Computed values

BiTeO4 in #5 / PBEsol / computed largest energy gap near the Fermi level 2.286 eV / computed highest occupied to lowest unoccupied eigenvalue gap 2.286 eV
ScHfCo2 in P4/mmm, neutral Hf-on-Co antisite, 32-atom cell / PBEsol / density of states within about 0.4 eV of the Fermi energy 0.855 states/eV per atom / spin polarization near EF 3.32 % / total magnetization of the cell 5.551 μ_B / largest on-site spin moment 0.569 μ_B
KIrS2, (11-20)-cut slab, about 11 Å thick, orientation given in the ordered crystal's axes, with cesium in place of the outermost potassium / HSE06 / computed band gap Eg 1.37 eV
TiMnCoGe in #216 / SevenNet-0 (machine-learned potential) / incompressibility 163 GPa
AlTa2W5 in #6 / PBEsol / computed band gap Eg 0.00 eV
Au2Sn2Sb (010) in #36, 6.3-Å-thick slab / PBEsol / work function Φ 4.43 eV
ZrCu5 in #191, neutral missing Cu atom (VCu) (12-fold site), 36-atom host supercell / r²SCAN / density of states within about 0.4 eV of the Fermi energy 0.681 states/eV per atom
Mn2RhSe4 in #1, neutral missing Mn atom (VMn) (6-fold site), 35-atom host supercell / PBEsol (remark: doubtful: the result may have an error that comes from the set-up or the analysis) / total magnetization of the cell 2.579 μ_B
Pt3Si in #12 / r²SCAN / density of states within about 0.2 eV of the Fermi energy 0.192 states/eV per atom
YGaSe2 in R-3m, (11-20) surface, 4.0 Å film / HSE06 / electron affinity χ 2.99 eV
YTeBr in #59 / LDA / min. optical phonon freq. at Γ (imag. as negative) 48.81 1/cm
Au3SnP7 in P21/m / PBEsol0 (remark: doubtful) / computed largest energy gap near the Fermi level 1.054 eV / computed highest occupied to lowest unoccupied eigenvalue gap 1.054 eV
BaCaLa2Rh in P2/m / PBEsol / density of states within about 0.4 eV of the Fermi energy 1.137 states/eV per atom
Cd3S2Te in Imm2, (010) surface, 6.4 Å film / r²SCAN / IP 5.37 eV
ramsdellite TiO2 in Pnma, Au substituting for Ti, 1 in 8 / r2SCAN+rVV10 / total magnetization of the cell 1 μ_B / largest on-site spin moment 0.378 μ_B
Fr3KBr4 in #65 / LAK / electron band mass 0.35 m_0